compound & symmetry & theory & result \\
\hline
SrSb₂ & P2₁/m & HSE06 with spin-orbit coupling & narrowing of HSE06's band gap by spin-orbit coupling 0.00 eV \\
In₂Sb₂Te₃ & R-3m & HSE06 with spin-orbit coupling & narrowing of HSE06's band gap by spin-orbit coupling 0.00 eV; band gap by HSE06 without spin-orbit coupling 0.00 eV \\